Computed values

r2SCAN meta-GGA run on Ag1 Pt4 Sb3 Sr2 (P-4m2), -4.5% uniaxial strain along [001], other dimensions held (remark: doubtful) finished: density of states within about 0.2 eV of the Fermi level = 0.345 states/eV per atom
HSE06 hybrid DFT run on B1 C2 Sc2 W2 (P1) finished: formation energy = -0.39 eV per atom
DD-PBE0 run on C6H8N8O8 (C2/m), at 3 GPa finished: calculated smallest direct gap = 2.685 eV
r2SCAN meta-GGA run on Rh4 Sn1 Zn3 (I4/mmm) finished: density = 10.71 g/cm³, mean distance to the nearest neighbour = 2.604 Å, lattice constant a = 4.312 Å, lattice constant c = 12.12 Å, mean distance from the Sn site to its 8 nearest neighbours = 2.655 Å